Simulation summary

Task: estimate the scalar-relativistic r2SCAN result for the Be + Co system (two neutral atoms in free space) (energy: CM frame, scattering: classical, potential: repulsive part, state: lowest found) (remark: not checked against measurements).
Answer: cross section for momentum transfer at an energy of 100 eV 1.60 Å², cross section for momentum transfer at an energy of 300 eV 0.874 Å², cross section for momentum transfer at an energy of 1000 eV 0.369 Å² and cross section for momentum transfer at an energy of 3000 eV 0.147 Å²

Q: What does scalar-relativistic PBE0 give for the H + B system (two neutral atoms in free space) (energy: CM frame, scattering: classical, potential: repulsive part, state: lowest found) (remark: not checked against measurements)?
A: The cross section for momentum transfer at an energy of 100 eV is 0.352 Å², the cross section for momentum transfer at an energy of 300 eV is 0.108 Å² and the cross section for momentum transfer at an energy of 1000 eV is 0.0223 Å².